| Compound | Symmetry | Method | Computed energy band gap [eV] |
|---|---|---|---|
| rhombohedral potassium lanthanum bismuth oxide K$_4$La$_3$BiO$_8$ | R-3m, no. 166 | hybrid DFT (HSE06) | 4.30 |